DFT results

C$_{2}$H$_{8}$N$_{4}$O$_{3}$ (space group P2$_{1}$/c, monoclinic) by r2SCAN+rVV10 -> average electron effective mass 3.30 m_e
NiV$_{2}$(PO$_{4}$)$_{3}$ (space group P$\bar{1}$, triclinic) by r2SCAN+U -> average electron effective mass 12.00 m_e